amorphous HfO2 with 6.7 OH per nm², reaction Ru(tmm)(CO)3 → Ru(tmm)(CO)2* + CO (Ru(tmm)(CO)3 = tricarbonyl(trimethylenemethane)ruthenium) at a full inhibitor layer of acetylacetone (enol) (bound by Hacac + OH* → C5H7O2* + H2O; 3.3 per nm²), 1.19 nm² cell, gas at 10 Pa by transition-state theory on r²SCAN+rVV10 (remark: not checked against measurements; from a constrained structure, not a true saddle; one patch of a glass that a learned potential made; the final products' energy is unknown; with estimated vibrations) → log10 of the net rate per site in s⁻¹, ignoring competing reactions (150 °C) -44.2, log10 of the net rate per site in s⁻¹, ignoring competing reactions (250 °C) -35.8, log10 of the net rate per site in s⁻¹, ignoring competing reactions (350 °C) -30.1
bare CoSi2(111), ending in a Si-Co-Si trilayer, reaction MoO2Cl2 → MoO2Cl* + Cl*, 1.10 nm² cell, gas at 10 Pa by transition-state theory on optB88-vdW//r²SCAN+rVV10 (remark: r2SCAN+rVV10 missed its lab check on sticking probabilities; a higher saddle may lie on the way; other bonds change too; the adsorbed molecule has a nearly broken bond; the product can fall back, so it assumes a further step that takes 1 s) → log10 of the net rate per site in s⁻¹, ignoring competing reactions (150 °C) -2.7, log10 of the net rate per site in s⁻¹, ignoring competing reactions (250 °C) -2.2, log10 of the net rate per site in s⁻¹, ignoring competing reactions (350 °C) -1.9, log10 of the net rate per site in s⁻¹, ignoring competing reactions (450 °C) -1.7